At the HSE06 level, a N–vacancy defect pair (N$_\text{O}$–v$_\text{O}$) in m-HfO$_2$ (0 charge state, spin-1/2, at O sites with 4 and 3 Hf neighbors at average distances of 2.20 and 2.08 Å respectively, near-C1 symmetry) shows a net spin on all the Hf atoms of 0.66 electrons, a net spin on all the N atoms of 0.06 electrons and a net spin on all the O atoms of 0.28 electrons.